DFT results

compound; symmetry; system; functional; remark; result
clean Si0.75Ge0.25(001)-(2×1) strained to Si (−1.0%); -; "reaction BH3(g) → BH2* + H* (dissociative adsorption; BH2 goes to the Ge atom and H to the Si atom) at the two atoms of one dimer (bare Si and bare Ge), 2.36 nm² slab cell"; HSE06-D3(BJ)//r2SCAN+rVV10; "r2SCAN+rVV10 missed its lab check on barriers; one random arrangement of the alloy; other bonds change too"; energy barrier of the reverse step 0.13 eV
dissociation of adsorbed Ti(NH2) into adsorbed Ti and adsorbed NH2 on the mixed N/Ti-terminated TiN(100) surface; -; -; harmonic transition-state theory on rev-vdW-DF2; this method missed its lab check on barriers; "lg(k_fwd/s⁻¹) at 200 °C -3.9; lg(k_fwd/s⁻¹) at 300 °C -1.0; lg(k_fwd/s⁻¹) at 400 °C 1.0; common logarithm of the rate constant of the back reaction in s⁻¹ per site, at 300 °C and unit coverages 10.6"
CH2CHCCH adsorbed on Si-terminated IrSi(011) (axes b < a < c); -; -; detailed balance with unit sticking on optB88-vdW//rev-vdW-DF2; the same calculation in rev-vdW-DF2 missed its lab check on binding energies; "log10 of the desorption rate constant in s⁻¹ at 200 °C -6.8; log10 of the desorption rate constant in s⁻¹ at 300 °C -2.2; log10 of the desorption rate constant in s⁻¹ at 400 °C 1.0"
4H-SiC(0001), with one H on each top Si atom; -; "etch step (*C)2SiH2 + H(g) → (*C)SiH2• + *CH (H• breaking the Si-C back bond, from the C side; once the site has reacted with 1 H2), 0.98 nm² cell"; rev-vdW-DF2//r2SCAN+rVV10; "not checked against measurements; on the hexagonally stacked one of this polytype's two terraces; other bonds change too"; energy of the product state with respect to the non-interacting reactants -0.40 eV
alpha-quartz silica; -; interstitial Fe atom (Fe_{i}), lowest-energy structure taken separately for each charge; HSE06; not checked against measurements; (+/2+) double donor level above the valence band 3.66 eV
a-GaZnO (Ga:Zn = 1:5); -; "Zn atom (neighbours O at 1.88, 1.93 and 1.98 Å; H at 1.59 Å; nearest metal Ga at 2.97 Å; 1.59 Å from the defect) at interstitial H (charge 0; as H on metal; nearest metals Zn at 1.6 Å, Zn at 1.7 Å, Zn at 2.6 Å, Zn at 2.7 Å and Ga at 3.3 Å)"; HSE06 on r2SCAN geometries; "a learned potential made the glass; the structure isn't a minimum in HSE06; this form is never the stable one in HSE06"; "l = 0 component of the spin population in the atom's PAW augmentation sphere 0.002 electrons; on-site p spin magnetisation within the PAW radius 0.019 electrons; d spin density integrated over the atom's PAW sphere 0.074 electrons"
fluorinated rutile SnO2(110) (9.3 F/nm²); -; reaction Sn(hfac)3* + F* → Sn vacancy + SnF(hfac)3(g) at a top Sn atom (originally bonded to 5 O and 1 F), lateral cell area of 1.29 nm²; rev-vdW-DF2//r2SCAN+rVV10; "not checked against measurements; a state may be metastable; crowded by its periodic images; sensitive to the slab's thickness"; energy cost of releasing the etch product from the surface into the gas phase 2.34 eV
wurtzite GaN; P63mc; In on Ga's site next to a vacancy of N, net spin 0 μB at charge +3 and 1 μB at charge +2; HISS; such values missed their lab check; "structural relaxation energy of the q = +3 state from the atomic positions of the q = +2 state 0.85 eV; Huang-Rhys parameter for charge state +3, from the relaxed geometry of charge state +2 45; effective phonon energy ħΩ in charge state +3, along the +3/+2 configuration coordinate 16 meV; structural relaxation energy of the q = +2 state from the atomic positions of the q = +3 state 1.00 eV; Huang-Rhys parameter for charge state +2, from the relaxed geometry of charge state +3 46; effective phonon energy ħΩ in charge state +2, along the +3/+2 configuration coordinate 19 meV"
He–Ta pair (neutral atoms, isolated); -; lowest electronic state found, relative to the separated-atom limit; scalar-relativistic LDA; "not checked against measurements; lacks spin-orbit coupling, which matters here"; "potential energy of interaction with the atoms 1.2 Å apart 7.511 eV; potential energy of interaction with the atoms 1.3 Å apart 4.460 eV; potential energy of interaction with the atoms 1.4 Å apart 2.587 eV; potential energy of interaction with the atoms 1.5 Å apart 1.473 eV; potential energy of interaction with the atoms 1.6 Å apart 0.835 eV; potential energy of interaction with the atoms 1.8 Å apart 0.307 eV"
reduced-density amorphous InGaZnO4 (ρ = 4.75 g cm⁻³); -; "Zn atom (bonded to 4 O; 3.58 Å from the defect) (the lower in coupling of 2 such) at interstitial H (charge -1; as H on metal; nearest metals Ga at 1.7 Å, In at 2.0 Å, In at 2.4 Å, In at 3.2 Å and Ga at 3.4 Å)"; HSE06 on r2SCAN geometries; "such values missed their lab check; a learned potential made the glass; usually not the lowest form at this charge"; ⁶⁷Zn quadrupolar coupling constant C_Q 17.7 MHz
HCl adsorbed on a fluorinated α-Al2O3(1-102) surface bearing 8.2 terminal F/nm² and 8.2 bridging F/nm²; -; not dissociated, surface concentration 0.82E14 cm-2; r2SCAN+rVV10; the surface is metastable, as it has a lower form; "shortest donor-H-to-acceptor distance in Cl-H···F hydrogen bonds from the adsorbate 2.15 Å; largest change in chlorine-hydrogen bond length on adsorption 0.005 Å"
Si(111) surface with each topmost Si atom bonded to one H atom; -; etch step (*Si)3Si• + CH3F(g) → (*Si)3SiF + CH3(g) (the dangling bond taking F from CH3F), periodic slab with a lateral area of 1.15 nm²; transition-state theory on HSE06-D3(BJ)//r2SCAN+rVV10; "this method missed its lab check on barriers; semilocal DFT tends to lower or remove radicals' barriers"; "log10(r/s⁻¹) for barrier crossing per vacant site from the gas at 1 Torr and 25 °C -9.6; log10(r/s⁻¹) for barrier crossing per vacant site from the gas at 1 Torr and 250 °C -3.6; log10(r/s⁻¹) for barrier crossing per vacant site from the gas at 1 Torr and 600 °C -0.1; log10(k/s⁻¹) for barrier crossing from the adsorbed state at 25 °C -2.4"
reaction AlCl3(CO)(g) → AlCl2(CO)(g) + Cl(g); -; -; PBE0-D3(BJ)//ωB97X-D3(BJ); not checked against measurements; D_0 4.82 eV
half-Heusler MgPtSb; -; J ∥ [10-1] on (111), single crystal, Fuchs-Sondheimer-type diffuse surfaces with p = 0; r2SCAN + a Boltzmann size-effect model; "not checked against measurements; its bulk resistivity comes from a calculation that missed its lab check"; "electrical resistivity at T = 295 K for a square cross-section interconnect line with 5 nm width 36.6 μΩ·cm; electrical resistivity at T = 295 K for a square cross-section interconnect line with 10 nm width 23.7 μΩ·cm; electrical resistivity at T = 295 K for a square cross-section interconnect line with 20 nm width 17.3 μΩ·cm"
a-InZnO (In:Zn = 5:1); -; random atom, pristine; LAK ΔSCF on r2SCAN geometries; "not checked against measurements; a learned potential made the glass"; "mean In 3d core-level binding-energy shift over 4 sites (relative to the In mean in the defect-free film) 0.10 eV; In 3d binding energy minus its mean over In atoms in the defect-free film, lowest of 4 sites 0.00 eV; In 3d core-level binding energy shift relative to the In average in the defect-free film (maximum over 4 sites) 0.33 eV; In 3d XPS BE shift variability between sites (1 SD, n = 4) 0.16 eV; mean O 1s core-level binding-energy shift over 16 sites (relative to the O mean in the defect-free film) 0.04 eV; O 1s binding energy minus its mean over O atoms in the defect-free film, lowest of 16 sites -0.66 eV"
ruthenium interstitial in amorphous TiO2; -; ground-state site in each structural model, averaged over models; r2SCAN; "not checked against measurements; a learned potential made the glass; a charge between them is left out, as it didn't stay on the guest"; (0/2+) transition level above the valence band 2.62 eV
am-Ga2O3; -; "H atom (neighbours Ga at 1.59 Å (which has 4 O), Ga at 2.12 Å (4 O), Ga at 2.14 Å (5 O); nearest O at 2.49 and 2.56 Å) at an O vacancy holding one H (charge 0; as H on metal; the missing O was bonded to 3 Ga; nearest metals Ga at 1.7 Å, Ga at 1.9 Å, Ga at 2.1 Å, Ga at 2.8 Å and Ga at 3.1 Å)"; HSE06 on r2SCAN geometries; "not checked against measurements; a learned potential made the glass; this form is never the stable one in HSE06"; "Fermi contact term of the ¹H hyperfine interaction 43.6 MHz; ¹H hyperfine interaction along the principal axis of weakest coupling 38.4 MHz; ¹H A-tensor principal value (middle by absolute value) 40.7 MHz; A_max(¹H) (hyperfine principal value of largest magnitude) 51.6 MHz"
zirconium trialuminide; I4/mmm; stoichiometric compound, Al3Zr-type (D0_23) structure; PBEsol + transition-state theory with r2SCAN vibrations; "the same calculation in r2SCAN missed its lab check on diffusion in compounds; a lower path may exist"; "diffusion activation energy Q of Al in the c direction at 300 °C (net atomic transport, not tracer) 2.75 eV; base-10 logarithm of the net-transport diffusion coefficient of aluminum along [001], as distinct from its tracer value, in cm²/s at 100 °C -38.5; base-10 logarithm of the net-transport diffusion coefficient of aluminum along [001], as distinct from its tracer value, in cm²/s at 300 °C -25.5; base-10 logarithm of the net-transport diffusion coefficient of aluminum along [001], as distinct from its tracer value, in cm²/s at 400 °C -21.9"
an extra O atom in amorphous Ta2N; -; mean over cells, at the highest saddle of the easiest endless path; r2SCAN; a learned potential made the glass; "distance from O to the nearest host atom 1.95 Å; coordination number of O 3"
B/P co-doped amorphous silica (3 B and 2 P per 14 Si, Si28B6P4O75 supercell); -; reaction P=O + HF → P(F)-OH of one molecule with one P=O bond, at one typical double bond, 1.45 Å long, between O bonded to 1 P in all and the attacked P, whose O ligands lie at 1.45, 1.54, 1.57 and 1.60 Å; PBE0-D3(BJ) on r2SCAN+rVV10 geometries; "not checked against measurements; the glass is a bond-switching model"; initial-state energy (molecule next to the bond) referenced to the free gas and the bare glass -0.15 eV
gas-phase reaction Zn(C2H5)Cl → ZnHCl + C2H4; -; -; ωB97M(2)//PBE0-D3(BJ); not checked against measurements; ΔH_rxn at 298 K 109.6 kJ/mol
the gas-phase ion-pair formation e⁻ + TaO(OMe) → TaO⁻ + OCH3⁺ (rearranged) + e⁻; -; -; CCSD(T)//ωB97X-D3(BJ); not checked against measurements; thermochemical onset at 0 K 10.93 eV
freestanding (011)-oriented ZrO2 thin film 8 cation layers thick, cut from the ferroelectric orthorhombic Pca2_1 phase; -; polar axis: c, surface substitution: O by NH, 3 per face, cell area: 38 Å²; LDA on r2SCAN+rVV10 geometries; "not checked against measurements; it may have no barrier to the lower form; sensitive to the arrangement of H; only metastable"; electron potential energy in vacuum outside the positive polar surface minus that outside the negative one -0.94 eV
CH3CHCH3_ads → CH3CHCH2_ads + H_ads on silicon-terminated TiSi2(111) with the C54 structure; -; -; harmonic transition-state theory on rev-vdW-DF2; this method missed its lab check on barriers; "lg(k_fwd/s⁻¹) at 200 °C -0.5; lg(k_fwd/s⁻¹) at 300 °C 1.8; lg(k_fwd/s⁻¹) at 400 °C 3.4; common logarithm of the rate constant of the back reaction in s⁻¹ per site, at 300 °C and unit coverages 5.2"